Computed values

## vitreous Si₄O₅N₂, one CO2 molecule, min.-energy site, 1 cell, d(center–nearest atom) = 2.72 Å in pristine glass, min. contact d(C···O) = 2.74 Å
PBE0-D3(BJ) on r2SCAN+rVV10 geometries results
remark: not checked against measurements; a learned potential made the glass; for the intact gas, which may also react with the glass
solution energy (relative to the free gas, negative if bound): -0.43 eV

## Nb4N3 in I4/mmm, Al on Nb's site, the lowest of the inequivalent sites
optB86b-vdW on r2SCAN geometries results
remark: not checked against measurements
Al impurity formation energy, referenced to bulk Al and bulk Nb: 0.87 eV

## vitreous Ga₂O₃, one H2 molecule, min.-energy site, 1 cell, d(center–nearest atom) = 2.35 Å in pristine glass, min. contact d(H···Ga) = 2.37 Å
PBE0-D3(BJ) on r2SCAN+rVV10 geometries results
remark: not checked against measurements; a learned potential made the glass; bonds of the glass change; for the intact gas, which may also react with the glass
solution energy (relative to the free gas, negative if bound): 0.26 eV

## ZrN in Fm-3m, Cl trapped at a vacancy of Zr, Cl next to 6 N and 4 Zr, including the vacancy's formation, Cl taken from HCl with release of H2, removed Zr referred to the pure element
RPBE on rescaled r2SCAN geometries results
remark: not checked against measurements
E_sol (no ZPE): 6.74 eV
ZPE-corrected solution energy (ZPE from r2SCAN): 6.75 eV

## vitreous Al₂O₃, one Ne atom, min.-energy site, 1 cell, d(center–nearest atom) = 2.51 Å in pristine glass, min. contact d(Ne···O) = 2.57 Å
PBE0-D3(BJ) on r2SCAN+rVV10 geometries results
remark: not checked against measurements; a learned potential made the glass
solution energy (relative to the free gas, negative if bound): 0.39 eV

## phosphosilicate glass (PSG) with P:Si = 1:8 (Si₃₂P₄O₇₄ model), one NH3 molecule, min.-energy site, 1 cell, d(center–nearest atom) = 2.22 Å in pristine glass, min. contact d(H···O) = 1.91 Å
rev-vdW-DF2 on r2SCAN+rVV10 geometries results
remark: not checked against measurements; the glass is a bond-switching model
solution energy (relative to the free gas, negative if bound): -0.72 eV

## interstitially incorporated Ni in amorphous CaMgSi₂O₆, in charge state +2, EF = (E_VBM + E_CBM)/2, averaged over the most favourable site per cell
HSE06 on r2SCAN geometries results
remark: not checked against measurements; a learned potential made the glass
solution energy relative to an isolated Ni atom: -3.10 eV

## Ta₂C in P3̄m1, No. 164, Si interstitial defect
PBEsol on r2SCAN geometries results
remark: not checked against measurements; it pushes an atom of C off its site
impurity formation energy of Si with μ_Si = E_bulk(Si): 3.42 eV

## vitreous SiO₂, one NH3 molecule, min.-energy site, 1 cell, d(center–nearest atom) = 2.48 Å in pristine glass, min. contact d(N···Si) = 2.03 Å
rev-vdW-DF2 on r2SCAN+rVV10 geometries results
remark: not checked against measurements; a learned potential made the glass
solution energy (relative to the free gas, negative if bound): -0.74 eV

## vitreous Nb₂O₅, one He atom, min.-energy site, 1 cell, d(center–nearest atom) = 2.95 Å in pristine glass, min. contact d(He···O) = 2.95 Å
rev-vdW-DF2 on r2SCAN+rVV10 geometries results
remark: not checked against measurements; a learned potential made the glass
solution energy (relative to the free gas, negative if bound): -0.05 eV

## RuSi in Pm3̄m, No. 221, one Cl atom captured by the Ru monovacancy, Cl coordinated by 6 Si and 2 Ru, vacancy formation energy included, Cl referenced to Cl₂ gas and removed Ru to elemental Ru
PBEsol on rescaled r2SCAN geometries results
remark: not checked against measurements
E_sol (no ZPE): 5.67 eV
ZPE-corrected solution energy (ZPE from r2SCAN): 5.69 eV

## TaB₂ in P6/mmm, No. 191, Al interstitial defect
RPBE on r2SCAN geometries results
remark: not checked against measurements; it pushes an atom of B off its site
impurity formation energy of Al with μ_Al = E_bulk(Al): 7.78 eV